DFT results

With TM, we obtain for rhombohedral Cs2PbSe2O8 (space group R-3m, rhombohedral) an energy of formation of -1.31 eV/atom.

Calculations on scheelite-type hafnium germanate (+2.4% biaxial strain in the (001) plane) with DFT-PBEsol (remark: without LO-TO splitting) yield a top optical phonon of 731 cm-1.

Experimentally, BiFeO3 (perovskite) has a saturation moment per atom of 0.01 μB (in a saturating field, 5 K, weak ferromagnetism of canted antiferromagnet, epitaxial film, SQUID magnetometry). Calculations on rhombohedral BiFeO3 (space group R3c) (-1.5% uniaxial strain along [0001]) with hybrid DFT (HSE06) yield a net moment of 0.00 μB/atom.

Calculations on tetragonal Zr3Au2Ga (space group P4/mmm, tetragonal) with DFT-PBEsol yield a lowest optical phonon at the zone centre (negative if imaginary) of 64.17 cm⁻¹, a resistivity from phonons at 300 K (in the basal plane) of 16.43 μΩ cm, a resistivity from phonons at 300 K (along c) of 46.00 μΩ cm, an electron-phonon coupling constant λ of 0.487 and an electrons' mean free path at 300 K of 5.705 nm.

When unstrained GaSb (F-43m) is measured, the density is 5.6137 g/cm³ (single crystal, 298 K). Calculations on rhombohedral gallium antimonide (space group R-3m, rhombohedral) (+2% uniaxial strain along [0001]) with DFT (r2SCAN) yield a lattice constant a of 4.329 Å, a lattice constant c of 21.77 Å, a density of 5.399 g/cm³, a mean distance to the nearest neighbour of 2.584 Å, a shortest distance from Ga to its first shell of neighbours of 2.494 Å and a longest distance from Ga to its first shell of neighbours of 2.674 Å.

Calculations on GeSi2 (space group I41/amd) with PBEsol on HSE06 bands + SOC yield an electron mobility at 300 K (mean over directions) of 1193 cm²/(V s), an electron mobility at 300 K (in the basal plane) of 1610 cm²/(V s), an electron mobility at 300 K (along c) of 359.1 cm²/(V s), an electron mobility at 300 K (in the strained plane, on average) of 1610 cm²/(V s), an electron mobility at 300 K (normal to the strained plane) of 359.1 cm²/(V s) and a hole mobility at 300 K (mean over directions) of 1263 cm²/(V s).

Calculations on Sc4AlN5 (space group Immm) with PET-OMAD-S (machine-learned potential) yield a lowest optical phonon at the zone centre (negative if imaginary) of 103.4 cm⁻¹.

With hybrid DFT (HSE06), we obtain for Rb2LiZrOF5 (space group I4mm) a calculated smallest direct gap of 6.927 eV.

With hybrid DFT (HSE06), we obtain for tetragonal ScHfTi2Sb2 (space group I4mm, tetragonal) a density of states within about 0.4 eV of the Fermi level of 0.562 states/eV per atom.

Calculations on tetragonal Ba2ZrTiN4 (space group P4mm, tetragonal) (+2.4% biaxial strain in the (001) plane) with hybrid DFT (HSE06) yield a volume of 17.3 Å³/atom.

With DFT (r2SCAN), we obtain for orthorhombic PtNiGeSi (space group Pmm2, orthorhombic) (at 2.5 GPa) a calculated band gap of 0.00 eV.

Calculations on rhombohedral barium cyanamide (space group R-3m, rhombohedral) with evGW0@r2SCAN yield a calculated smallest direct gap of 5.955 eV.